Simulation summary

r2SCAN+U and HSE06 predicts that FeO6SbZn2 (No. 146) has a maximum longitudinal piezoelectric coefficient e_33* of 0.63 C/m², a largest longitudinal piezoelectric charge coefficient of 3.9 pC/N, a highest shear-mode piezoelectric charge coefficient of 5.3 pC/N, a hydrostatic d coefficient magnitude of 0.3 pC/N, a maximum g_33 over all directions of 16.9 mV m/N and a maximum thickness-mode electromechanical coupling coefficient k_t² of 0.6 %. r2SCAN gives LiO6Sr3Ta (No. 167) a formation enthalpy of -3.08 eV atom⁻¹.